Computed values

Crystal	Symmetry	System	Method	Remark	Result
hexagonal tungsten mononitride	P-6m2	Ni substitutional on W (NiW), 1/18 substitution	PBEsol+DMFT	-	highest long-lived on-site d-electron moment in the paramagnetic (PM) phase 0.000 μB; largest equal-time local magnetic moment of any d shell 0.565 μB
scandium manganese aluminum silicide (Sc3MnAl3Si2)	P-62m	(10-10) face, 11.4 Å thick film	PBEsol+DMFT	not the ground state	highest long-lived on-site d-electron moment in the paramagnetic (PM) phase 2.281 μB; largest equal-time local magnetic moment of any d shell 2.761 μB
Mo-Ru-Co compound MoRu6Co3	P3m1	Au substitutional on Ru (AuRu) (site 4 of 6), 16.7% Au-doped	PBEsol+DMFT	-	highest long-lived on-site d-electron moment in the paramagnetic (PM) phase 0.713 μB; largest equal-time local magnetic moment of any d shell 1.759 μB
Ta-Co compound TaCo2	Fd-3m	Hf substitutional on Ta (HfTa), 1/8 substitution	PBEsol+DMFT	-	highest long-lived on-site d-electron moment in the paramagnetic (PM) phase 0.241 μB; largest equal-time local magnetic moment of any d shell 1.476 μB
lead iron bismuth oxide (Pb2FeBiO6)	C2/m	(010) face, 8.5 Å thick film	PBEsol+DMFT	not the ground state	highest long-lived on-site d-electron moment in the paramagnetic (PM) phase 4.645 μB; largest equal-time local magnetic moment of any d shell 4.682 μB
nickel lead arsenide (Ni5PbAs)	P4/mmm	-	PBEsol+DMFT	-	highest long-lived on-site d-electron moment in the paramagnetic (PM) phase 0.068 μB; largest equal-time local magnetic moment of any d shell 0.980 μB; mass enhancement factor 1.425
Fe5Al8	I-43m	Ni substituting for Fe (12-fold site), 1 in 10	PBEsol+DMFT	-	highest long-lived on-site d-electron moment in the paramagnetic (PM) phase 1.365 μB; largest equal-time local magnetic moment of any d shell 2.079 μB
scandium iron telluride (Sc4FeTe)	C2/c	-	PBEsol+DMFT	-	highest long-lived on-site d-electron moment in the paramagnetic (PM) phase 0.073 μB; largest equal-time local magnetic moment of any d shell 1.738 μB; mass enhancement factor 1.020
osmium ruthenium phosphide (OsRuP4)	P2/m	Co substitutional on Ru (CoRu), 1/8 substitution	PBEsol+DMFT	-	highest long-lived on-site d-electron moment in the paramagnetic (PM) phase 0.460 μB; largest equal-time local magnetic moment of any d shell 1.372 μB
Mn-Rh-Cd-In compound MnRh6CdIn4	Cmmm	-	PBEsol+DMFT	-	highest long-lived on-site d-electron moment in the paramagnetic (PM) phase 4.134 μB; largest equal-time local magnetic moment of any d shell 4.215 μB
iron cobalt germanide (Fe2Co5Ge)	Pbam	Si substitutional on Ge (SiGe), 1/4 substitution	PBEsol+DMFT	-	highest long-lived on-site d-electron moment in the paramagnetic (PM) phase 2.441 μB; largest equal-time local magnetic moment of any d shell 2.695 μB
magnesium chromium manganese oxide (Mg6CrMnO8)	P4/mmm	neutral vacancy on the O sublattice (VO) (next to 4 Mg and 2 Mn), simulation box of 32 atoms	PBEsol+DMFT	-	highest long-lived on-site d-electron moment in the paramagnetic (PM) phase 4.802 μB; largest equal-time local magnetic moment of any d shell 4.822 μB